Computed values

- Au4CuPd4 (No. 139): DFT-r2SCAN electronic density of states N(EF) with SO coupling 0.52 per eV per atom
- EuRhP2O8 (No. 12): DFT-r2SCAN dNN(P–O) 1.52 Å, dNN(Rh–O) 1.97 Å, dNN(Eu–O) 2.44 Å
- ScRbGeCl6 (No. 149): r2SCAN+rVV10 number of electrons in occupied 4p states per Rb atom 6.0, normalized first moment of the occupied Rb 4p projected density of states about the VBM -9.35 eV, number of electrons in occupied 3d states per Sc atom 1.5, number of electrons in occupied 4s states per Ge atom 2.0, normalized first moment of the occupied Ge 4s projected density of states about the VBM -5.32 eV, number of electrons in occupied 4p states per Ge atom 1.5
- In3NbTi4 (No. 139): DFT-r2SCAN bulk modulus B0 117 GPa
- Y4SrS5 (No. 12): DFT-r2SCAN modulus of rigidity 49.9 GPa, Young's modulus of elasticity 125 GPa, transverse contraction ratio 0.25, density ρ 4.53 g/cm^3, B 85.1 GPa, universal anisotropy index (5G_V/GR + KV/KR − 6) 1.4
- IrLa6I10 (No. 2): r2SCAN+rVV10 average Bader charge of La 1.61 e, average Bader charge of Ir -2.75 e, average Bader charge of I -0.69 e
- Ba2Ag3Zn4In (P-4m2): DFT-r2SCAN cell volume per atom 24 Å3/atom
- C12H9Cl4NO (No. 2): r2SCAN+rVV10 cell volume per atom 12 Å3/atom
- ordered Mg2Sn0.75Ge0.25 (No. 221): DFT-r2SCAN germanium electric field gradient (Vzz) 0.00 ×10²¹ V/m²
- Zr2MgY (No. 99): DFT-r2SCAN Zr–Zr nearest-neighbor distance 3.15 Å, dNN(Mg–Zr) 3.26 Å, Y–Y nearest-neighbor distance 3.26 Å
- SnPdAg2 (No. 216): DFT-r2SCAN heat of formation -0.2 eV atom⁻¹
- Ag2EuBa (No. 31): DFT-r2SCAN heat of formation -0.3 eV atom⁻¹